## Ti6CN5 [C2/m], +2.25% biaxial strain in the (100) plane, other dimensions held
PBE results
calculated band-gap energy: 0.00 eV

## NbTaO5 [C2/m], at 6 GPa
r²SCAN results
cell volume per atom: 13.5 Å^3/atom

## AlTaTiC [P-6m2]
PBE results
ρ: 7.811 g/cm³
average nearest-neighbour interatomic distance: 2.329 Å
lattice parameter a: 3.079 Å
c-axis lattice parameter: 27.73 Å

## ordered Al0.5In1.5O3 [R3]
PBEsol results
effective mass of electrons: 0.20 m0